Simulation summary

formula & space group & case & theory & remark & result \\
\hline
binding of the C$_{3}$H$_{3}$N$_{2}$⁻ anion to [Cd(H$_{2}$O)$_{7}$]²⁺ yielding [Cd(C$_{3}$H$_{3}$N$_{2}$)(H$_{2}$O)$_{5}$]⁺ + 2 H$_{2}$O in water & - & ligand, in any protonation state: pyrazole & r2SCAN-D4/SMD//B3LYP-D4 with 12 explicit outer waters & the same calculation in ωB97M-V/SMD missed its lab check; the method's mean absolute error on like measurements is 1.9 log units & log10 of the stability constant at 25 °C 5.9 \\
an isolated pair of neutral Ca and V atoms & - & lowest electronic state found & scalar-relativistic r2SCAN & - & highest occupied molecular orbital (HOMO) energy at r = 0.2 Å -3.26 eV; highest occupied molecular orbital (HOMO) energy at r = 0.25 Å -5.65 eV; highest occupied molecular orbital (HOMO) energy at r = 0.3 Å -5.26 eV; highest occupied molecular orbital (HOMO) energy at r = 0.35 Å -3.94 eV; highest occupied molecular orbital (HOMO) energy at r = 0.4 Å -3.18 eV; highest occupied molecular orbital (HOMO) energy at r = 0.45 Å -3.09 eV \\
α-titanium silicon carbide & - & r2SCAN structure & PBEsol & - & Sharvin conductance per unit area through the (0001) plane 0.450 ×10¹⁵ S/m²; Sharvin conductance per unit area through the (10-10) plane 0.458 ×10¹⁵ S/m²; Sharvin conductance per unit area through the (11-20) plane 0.459 ×10¹⁵ S/m²; Sharvin conductance per unit area through the (10-11) plane 0.467 ×10¹⁵ S/m² \\
gas-phase reaction BCl2(NC4H8) → BCl2 + NC4H8 & - & NC4H8: pyrrolidino & a collision-limit estimate on ωB97M-V//PBE0-D3(BJ) & not checked against measurements & log10 of the upper limit to the high-pressure-limit rate constant (s⁻¹) at 200 °C -38.7; log10 of the upper limit to the high-pressure-limit rate constant (s⁻¹) at 300 °C -28.5; log10 of the upper limit to the high-pressure-limit rate constant (s⁻¹) at 400 °C -21.3 \\
the 180° domain wall on (31-40) in wurtzite ZnO & - & an IDB* with a kink every 3½ cells, whose step moves those kinks, at +1% biaxial strain across the polar axis & HSE06 on r2SCAN+rVV10 geometries & not checked against measurements; small changes of the gap are unreliable & computed E$_{gap}$ (of a single domain, on the supercell's k-mesh) 2.52 eV; computed E$_{gap}$ (with the walls, on the supercell's k-mesh) 2.52 eV; VBM position relative to the single-domain VBM 0.02 eV; conduction band edge relative to a single domain's 0.02 eV \\
Ga-Zn-O in the amorphous phase (Ga:Zn at. ratio 5:1) & - & O atom (bonded to 3 Ga; 3.40 Å from the defect) at an O vacancy (charge 0; the missing O was bonded to 2 Ga and 1 Zn; nearest metals Ga at 1.6 Å, Ga at 1.8 Å, Zn at 2.5 Å, Ga at 3.0 Å and Ga at 3.3 Å) & r2SCAN & such values missed their lab check; a learned potential made the glass & ¹⁷O C_Q 5.53 MHz; electric-field-gradient (EFG) asymmetry η 0.06 \\
an isolated pair of neutral Cl and Mo atoms & - & lowest electronic state found, relative to the separate atoms & scalar-relativistic CCSD(T) & not checked against measurements & interaction potential at an internuclear distance of 1.3 Å 30.28 eV; interaction potential at an internuclear distance of 1.4 Å 18.87 eV; interaction potential at an internuclear distance of 1.5 Å 11.14 eV; interaction potential at an internuclear distance of 1.6 Å 5.947 eV; interaction potential at an internuclear distance of 1.8 Å -0.206 eV; interaction potential at an internuclear distance of 2 Å -2.813 eV \\
polar orthorhombic (Pca21) ZrO2 with Ba on 3.12% of the cation sites and compensating vacancies on 1.56% of the O sites & - & (111) film at +3% biaxial strain, one quasi-random Zr31BaO63 cell, lowest unconstrained path found for polarization reversal in 32 formula units & HSE06 on r2SCAN+rVV10 geometries & - & computed E$_{gap}$ (at the transition state) 5.31 eV \\
hydroxylated anatase TiO2(001), with 4.7 terminal OH per nm², after replacing 3.1 OH per nm² by Br & - & 1.28 nm² cell & r2SCAN+rVV10 & - & E$_{HOMO}$ of the slab (vs. vacuum level) -7.43 eV; conduction band minimum of the slab relative to vacuum -5.73 eV \\
one Al atom filling a single Co vacancy 3.0 Å beneath the Co/Si-terminated (100) facet of CoSi & - & - & r2SCAN+rVV10 on rescaled rev-vdW-DF2 geometries & the same calculation in rev-vdW-DF2 missed its lab check on pure metals; the slab may have a lower magnetic state & energy change on moving the impurity to this site from an equivalent site 4.3 Å below the surface -0.46 eV \\
Al (aluminum) & Fm-3m & interstitial O atom, most stable site, O next to 4 Al, O taken from H2O with release of H2 & r2SCAN & this method missed its lab check on heats of solution & energy of solution ΔE$_{sol}$ (ZPE not included) -1.06 eV; E$_{sol}$ (with ZPE) -1.28 eV \\
α-quartz SiO$_{2}$(0001) (9.7 geminal silanols per nm²) with adsorbed N$_{2}$ & - & coverage 0.70 per nm², intact & r2SCAN+rVV10 & - & Bader net charge on the adsorbed molecule or its fragments 0.00 e; E$_{vac}$(after adsorption) − E$_{vac}$(before adsorption) -0.01 eV \\